First-principles data

## B1 magnesium monoxide, sodium–sodium complex (Na<sub>Mg</sub>–Na<sub>Mg</sub>), charge -1, spin 1/2, about C2v symmetry, nucleus: Mg with 6 O at 2.07 to 2.19 Å, 4.49 Å from the atom with the most spin, mean of 2 alike
DD-PBE0 on HSE06 geometries results
remark: HSE06, which gave the structure, may spread the hole too far; the isotropic part lacks core polarization
isotropic ²⁵Mg hyperfine coupling a: 0.73 MHz
axial ²⁵Mg hyperfine coupling b (A∥ = a + 2b): -0.18 MHz

## 4H-carborundum (P6<sub>3</sub>mc, hexagonal), gallium–magnesium complex (Ga<sub>Si</sub>–Mg<sub>Si</sub>), 4H polytype, charge -1, spin 1, on the hexagonal site of Si and the quasi-cubic site of Si, about C1 symmetry, nucleus: Mg with 4 C at 2.06 to 2.16 Å, part of the defect, 2.11 Å from the atom with the most spin
PBEsol on HSE06 geometries results
remark: the ground state is unsure; the isotropic part lacks core polarization
isotropic ²⁵Mg hyperfine coupling a: 1.97 MHz
axial ²⁵Mg hyperfine coupling b (A∥ = a + 2b): 1.35 MHz